rhombohedral Na2MgSi2O6 [R-3]
functional: PBE
formation energy from the elements: -2.31 eV per atom

hexagonal Ga2TeSe [P-6m2]
functional: LDA
formation energy from the elements: -0.40 eV per atom

tetragonal Cd2SiO4 [I4/mmm]
functional: PBE
formation energy from the elements: -1.53 eV per atom

La2NiLiSb4 [P-4m2]
functional: AM05
remark: doubtful: it includes the strain energy of another functional's geometry
formation energy from the elements: -0.83 eV per atom

CdZn3SSe3 [R3m]
functional: r2SCAN
formation energy from the elements: -0.83 eV per atom

trigonal AuCuSn2 [P3m1]
functional: PBEsol
formation energy from the elements: -0.16 eV per atom

trigonal WSnC2 [P3m1]
functional: PBE
formation energy from the elements: 0.82 eV per atom

tetragonal PdCoNi6 [P4/mmm]
functional: PBE
formation energy from the elements: 0.01 eV per atom

V6Co7Ge16 [Fm-3m]
functional: PBE
formation energy from the elements: -0.01 eV per atom

hexagonal TaSiC2 [P63mc]
functional: r2SCAN
formation energy from the elements: -0.01 eV per atom

monoclinic InGaAlSb3 [Cm], initial space group Cm, form 2
functional: MACE-MPA-0+D3(BJ) (machine-learned potential)
formation energy from the elements: -0.08 eV per atom

tetragonal Cs3NbO8 [I-42m]
functional: PBEsol
remark: doubtful: it includes the strain energy of another functional's geometry
formation energy from the elements: -1.45 eV per atom